Calculations on antiperovskite CLa₃Pb with DFT-LDA yield a theoretical electronic band gap of 0.00 eV.
With LAK, we obtain for Al₂AsGa₂N₂P (P2) (+1.5% isotropic strain within the (001) plane) a theoretical electronic band gap of 0.00 eV.